{"compound": "Co", "space_group": "#194", "system": "cleavage along the (10-11) plane", "method": "GGA-PBEsol", "remark": "this method missed its lab check; leaves out plastic flow and lattice trapping", "ideally brittle (Griffith) mode I toughness, minimised over crack front orientation [MPa m^0.5]": 1.37, "maximum Griffith mode-I fracture toughness over crack-front directions [MPa m^0.5]": 1.43}
{"compound": "SiC", "space_group": "P63mc", "system": "cleavage on the (0001) plane, 6H polytype", "method": "r²SCAN", "remark": "this method missed its lab check; may depend on the slab's thickness; leaves out plastic flow and lattice trapping", "critical mode-I stress intensity factor from the Griffith criterion [MPa m^0.5]": 1.87}
{"compound": "AlSb", "space_group": "#216", "system": "cleavage along the (110) plane", "method": "r²SCAN", "remark": "this method missed its lab check; leaves out plastic flow and lattice trapping", "ideally brittle (Griffith) mode I toughness, minimised over crack front orientation [MPa m^0.5]": 0.327, "maximum Griffith mode-I fracture toughness over crack-front directions [MPa m^0.5]": 0.35}
{"compound": "MoSi2", "space_group": "#180", "system": "cleavage along the (10-11) plane, crystal structure: C40", "method": "r²SCAN", "remark": "this method missed its lab check; r2SCAN probably overstates the clean faces' magnetism; treated as a metal, though r2SCAN gives it a small gap; leaves out plastic flow and lattice trapping", "ideally brittle (Griffith) mode I toughness, minimised over crack front orientation [MPa m^0.5]": 1.32, "maximum Griffith mode-I fracture toughness over crack-front directions [MPa m^0.5]": 1.35}